First-principles data

formula; case; theory; remark; result
(101) surface of α-cristobalite SiO2 with a single-silanol density of 4.9 nm⁻²; "O atom (in C4H10GaO3; bonded to O and Ga; accepting an H bond from O) of the adsorbed product of the step O-GaEt2* + O3 → O-GaEt(OOOEt)* (earlier: GaEt3 binds at O-H and loses Et as C2H6), θ = 0.61 nm⁻²"; HSE06 ΔSCF on r2SCAN+rVV10 geometries; "its lab check passed, but had no case like this; the product may have lower forms"; "O 1s BE (vs. E_vac of the adsorbate-free surface, one-point calibration to experiment) 537.77 eV; O 1s binding energy shift relative to the substrate peak -0.19 eV"
clean monoclinic ZrO2(001) slab; "surface O atom (bonded to 3 Zr; 2.6 Å below the adsorbate-free surface's top heavy atom) beside reacted MoO2Cl2 (split into ClMoO2 (on O and Zr) and Cl (on Zr)), θ = 0.93 nm⁻²"; r2SCAN ΔSCF on r2SCAN+rVV10 geometries; "its lab check passed, but had no case like this; the surface is metastable, as it has a lower form; other products may be lower"; "O 1s BE (vs. E_vac of the adsorbate-free surface, one-point calibration to experiment) 535.37 eV; O 1s binding energy shift relative to the substrate peak -0.31 eV; initial-state contribution to the substrate-referenced oxygen 1s binding-energy shift -0.28 eV; O 1s final-state shift vs. the substrate line -0.03 eV"